Calculated properties

cubic BAs (F-43m), complex of a substitutional Si impurity at the B site and a substitutional C impurity at the As site, charge 0, C3v symmetry, local vibrational mode: the 4th highest of 9, mostly of atoms other than the defect's C and Si, 2-fold degenerate, in a phonon gap by r²SCAN (remark: its lab check passed, but had no case like this) => mode frequency (harmonic) 586 1/cm
InGaZnO4 (P2/m), Li on Zn's site next to Li on Zn's site, with its cations ordered, net spin 0 μB at charge 0 and 1 μB at charge -1, in a metastable form at charge -1 by HISS (remark: one vibration describes it poorly; such barriers missed their lab check, and real ones can be far lower) => classical barrier for hole capture at charge state -1 (configuration-coordinate diagram) 1.29 eV
F_N near the interface of the Si3N4-capped polar faces of GaN, Ga-face GaN(0001)/Si3N4, interface no. 1, 3.2 Å on the GaN side by r²SCAN (remark: one site in one model; a metastable level in HSE06; the same calculation in HSE06 missed its lab check) => Et − Ev (+2/+1), GaN 2.06 eV, Et − Ev (+1/0), GaN 1.83 eV
Si2ON2 (Cmc21), substitutional Ca impurity at the Si site by DD-RSH-CAM (remark: a charge may not be stable; the host's gap may be too wide) => (2+/+) CTL above the VBM 1.91 eV, (2+/+) CTL below the CBM 6.22 eV
gaseous GaO2, name: gallium dioxide by binary-encounter-Bethe (BEB) theory on Hartree-Fock orbitals with an ωB97M-V threshold (remark: this method missed its lab check) => maximum of the total ionization cross section σ_ion(E) for electron collisions 5.72 Å²
C-type Y2O3, complex of a substitutional Al impurity at the Y site and a substitutional Al impurity at the Y site, S = 1/2 center of charge -1 and roughly C1 symmetry, on one Y site coordinated by 6 O at 2.28 Å on average and another by 6 O at 2.28 Å on average by PBEsol on HSE06 geometries => integrated spin density summed over all Al sites 0.01 electrons, integrated spin density summed over all O sites 0.39 electrons, integrated spin density summed over all Y sites 0.60 electrons
CF3CCHC(CF3)O* → CF3CCHC(CF2)O* + F* step on the (101) face of Al/Cu-terminated θ-CuAl2 by r²SCAN+rVV10//rev-vdW-DF2 (remark: not checked against measurements) => surface reaction energy ΔE, each adsorbate in its own cell -1.49 eV
SnSSe stacked AbC BaC on a SnS2 layer, its S side down and Se side up (S-Sn-Se), stacking notation starts at the bottom, capitals mark anions, common in-plane lattice imposed on the layers by rev-vdW-DF2 (remark: not checked against measurements; sensitive to the choice of valence shells) => E_tot − E_tot(AbC AcB stacking) -4.75 meV per unit cell, van der Waals gap (distance between facing atomic planes) 2.891 Å
ZB GaAs, complex of a substitutional Te impurity at the As site and a Ga antisite on the As site, charge 0, spin 1/2, about Cs symmetry, nucleus: Te with 4 Ga at 2.67 to 2.77 Å, part of the defect, 3.94 Å from the atom with the most spin by PBEsol on HSE06 geometries (remark: the isotropic part lacks core polarization; in a test radical the isotropic part was over 25% off the all-electron value) => isotropic ¹²⁵Te hyperfine coupling a -142 MHz, anisotropic ¹²⁵Te hyperfine constant b (A∥ = a + 2b) -57.2 MHz
slab model of the orthorhombic Pbcn ZrO2 (011) surface (free-standing, 7 cation layers), hkl relative to a 5.0 Å × 5.6 Å × 5.2 Å cell, unpassivated by HSE06 on r²SCAN+rVV10 geometries (remark: not checked against measurements; the Pbcn crystal isn't quite a minimum; it may have no barrier to the lower form; only metastable) => specific surface energy (mean of both faces) 1.6 J/m2
hydroxylated α-Al2O3(0001) (15.3 bridging OH/nm²), ordered monolayer of the silanetriol C11H27NO3Si (O-H* + R-Si(OH)3 → O-Si(OH)2R* + H2O, R = 11-aminoundecyl) by BEEF-vdW on rev-vdW-DF2 geometries (remark: not checked against measurements; the silanes aren't cross-linked; a small difference, which magnifies errors) => differential reaction energy per molecule from 3.41 to 5.11 molecules/nm² (negative = favorable) 0.5 eV
the aqueous cleavage of the Ge-Si bond of GeH2F-SiH3 (a cluster model of SiGe) by water, 3 further explicit waters, in pure water, an alternative to the lowest path found, associative path by LC-ωPBE-D3(BJ)/SMD//B3LYP-D4 (remark: this method missed its lab check; rough, as a constrained structure stands in for a saddle; ωB97M-V's barriers for Ge and SiGe are far above those from measured etch rates) => activation free energy at 25 °C (largest rise from the reactants or any earlier minimum) 175.5 kJ/mol
bulk AlF3 (R-3c), etch reaction AlF3(s) + 3 CF3COOH(g) → Al(CF3COO)3(g) + 3 HF(g) by HSE06-D3(BJ)//r²SCAN+rVV10 (remark: only r2SCAN+rVV10 has a lab check's verdict) => total reaction energy per atom removed 3.10 eV
polar orthorhombic (Pca21) HfO2 with Y on 6.25% of the cation sites and V on 6.25% of the cation sites, stress-free, one quasi-random Hf28Y2V2O64 cell, uniform polarization reversal with oxygen crossing the cation planes, through Pbcm by PBEsol (remark: the same calculation in r2SCAN+rVV10 missed its lab check; real films switch at far lower fields) => intrinsic switching field from the maximum slope of the energy path, forward 15.4 MV/cm, backward-switching intrinsic Ec, from the steepest gradient of the energy–polarization path 13.6 MV/cm
GeSi3 (P-4m2), Ag on Si's site, an ordered alloy, on the 2g site with 2 Si + 2 Ge neighbours at a mean 2.38 Å by DD-RSH-CAM (remark: less sure for a partly filled d or f shell; this method missed its lab check) => (0/-) CTL below the CBM 0.29 eV
gas-phase ligand exchange between NbH3F2 and SiH4 to form NbH4F and SiH3F by CCSD(T)//ωB97X-D3(BJ) (remark: not checked against measurements) => enthalpy change of the reaction at 298 K 107.1 kJ/mol